[r2SCAN meta-GGA] Mg solute at the fcc Rh Σ7 (321)[-111] STGB, substituting for Rh, 1.23 solute atoms per nm²: shortest Mg-Rh distance = 2.67 Å, Bader charge of the Mg solute = 1.62 e, expansion normal to the boundary, relative to the clean one = 0.02 Å